Computed values

## Al₄Co₃Fe (space group P4/mmm)
r²SCAN results
real part of the dielectric constant at a wavelength of 633 nm: 2.7
ε2 at 633 nm: 21

## PdZn₃ (space group I4/mmm)
r²SCAN results
real part of the dielectric constant at a wavelength of 633 nm: -7.0
ε2 at 633 nm: 17

## LiRuGa2 (space group Fm-3m)
r²SCAN results
real part of the dielectric constant at a wavelength of 633 nm: -7.8
ε2 at 633 nm: 18

## MgRh₂Ti (space group P4/mmm)
r²SCAN results
real part of the dielectric constant at a wavelength of 633 nm: 1.2
ε2 at 633 nm: 18